First-principles data

When the (11-20) surface of BaPt2In (R-3m, no. 166) (9.3 Å thin film) is calculated with r2SCAN meta-GGA, the work function is 3.48 eV.

When the (101) surface of Ca2MgCu4 (I4/mcm, no. 140) (9.0 Å thin film) is calculated with r2SCAN meta-GGA, the work function is 3.42 eV.

When the (10-10) surface of MgScCu2 (P63/mmc, no. 194) (11.4 Å thin film) is calculated with MS-B86bl, the work function is 3.55 eV.

When the (11-20) surface of Pb2SnSTe2 (P-3m1, no. 164) (6.6 Å thin film) is calculated with vdW-DF2, the work function is 4.27 eV.

When the (100) surface of CrB-type niobium monoboride (Cmcm, no. 63) (4.9 Å thin film) is calculated with r2SCAN meta-GGA, the work function is 3.90 eV. Experimentally, NbB (Cmcm) has a work function of 3.58 eV (extrapolated to 0 K from linear high-temperature dependence).

We ran r2SCAN+SOC on the (10-10) surface of Nb2RhAl3 (P63/mmc) (4.5 Å film) and found that its work function is 3.87 eV.

We ran DFT-LDA on the (100) surface of silver(II) sulfate (I-4, no. 82) (5.9 Å thin film) and found that its work function is 7.47 eV.

We ran r2SCAN meta-GGA on the (010) surface of Ba3Pd2Cu2 (C2/m, no. 12) (10.9 Å thin film) and found that its work function is 2.51 eV.

We ran DFT (PBEsol) on a (100) slab of W3Al8 (~13 Å slab cut parallel to {320} of the tetragonal parent structure, with Ti occupying the outermost Al sites) and found that its work function is 3.63 eV.

When the (110) surface of Ta4Rh (I4/m, no. 87) (10.1 Å thin film) is calculated with HSE12+SOC, the work function is 4.06 eV.

When the (101) surface of Hf4MoPd (P4/mmm, no. 123) (9.4 Å thin film) is calculated with DFT (PBEsol), the work function is 3.42 eV.

We ran HSE06 hybrid DFT on the (11-20) surface of Pt2PdGe4 (R-3m, no. 166) (6.0 Å thin film) and found that its work function is 4.69 eV.

We ran DFT-LDA on the (11-20) surface of MgSc2Se (R-3m) (5.4 Å film) and found that its work function is 3.42 eV.

We ran r2SCAN meta-GGA on the (0001) surface of Pd3AuSb8 (R-3, no. 148) (3.8 Å thin film) and found that its work function is 4.31 eV.

When the (110) surface of Ba2SrGa (P4/mmm, no. 123) (14.5 Å thin film) is calculated with DFT (PBEsol), the work function is 2.57 eV.

When the (110) surface of Sc4WRu5 (P4/mmm, no. 123) (8.9 Å thin film) is calculated with DFT (PBEsol), the work function is 4.24 eV.

When the (100) surface of Hf2CoSn (P21/m, no. 11) (16.3 Å thin film) is calculated with r2SCAN meta-GGA, the work function is 4.31 eV.

When the (100) surface of In3Sn (I4/mmm) (4.7 Å film) is calculated with HISS, the work function is 4.21 eV.

When the (100) surface of CaZn2GaSi (I-4m2) (8.0 Å film) is calculated with HSE06 hybrid DFT, the work function is 3.99 eV.

We ran HSE06 hybrid DFT on the (110) surface of SrCa4Mg (P4/mmm, no. 123) (8.5 Å thin film) and found that its work function is 2.79 eV.

We ran r2SCAN+SOC on the (001) surface of IrGe4 (Ccce, no. 68) (8.5 Å thin film) and found that its work function is 4.63 eV.

We ran HSE06 hybrid DFT on the (100) surface of YCoGe2 (Cmcm) (4.1 Å film) and found that its work function is 3.56 eV.

When the (10-10) surface of HfOsAs (P-62m, no. 189) (22.5 Å thin film) is calculated with r2SCAN meta-GGA, the work function is 3.94 eV.

When the (001) surface of HfTaSi (I4/mmm, no. 139) (14.5 Å thin film) is calculated with r2SCAN+rVV10, the work function is 3.35 eV.